At the r²SCAN level, a pair made of the N vacancy and a S substitutional on N (V(N)–S(N)) in wurtzite aluminum nitride (charge state 0) (remark: such values missed their lab check, which had only other elements) shows an initial-state Al 2p BE shift vs. pristine bulk (one atom, 1.4 Å from defect center) of -0.27 eV, an initial-state Al 2p BE shift vs. pristine bulk (one atom, 2.3 Å from defect center) of 0.04 eV, an initial-state Al 2p BE shift vs. pristine bulk (one atom, 2.4 Å from defect center) of -0.12 eV, an initial-state Al 2p BE shift vs. pristine bulk (one atom, 2.7 Å from defect center) of 0.27 eV, an initial-state Al 2p BE shift vs. pristine bulk (one atom, 2.8 Å from defect center) of 0.35 eV and an initial-state Al 2p BE shift vs. pristine bulk (one atom, 3.2 Å from defect center) of -0.29 eV. At the r²SCAN level, an oxygen divacancy (V(O)–V(O)) in α-aluminium oxide (space group #167) (charge state -2) (remark: such values missed their lab check, which had only other elements) shows an average change in aluminum 2p binding energy from its perfect-crystal value for 2 atoms 1.2 Å from the defect center (initial-state approximation) of -2.40 eV, an average change in aluminum 2p binding energy from its perfect-crystal value for 2 atoms 2.7 Å from the defect center (initial-state approximation) of -0.92 eV and an average change in aluminum 2p binding energy from its perfect-crystal value for 2 atoms 3.1 Å from the defect center (initial-state approximation) of -1.54 eV.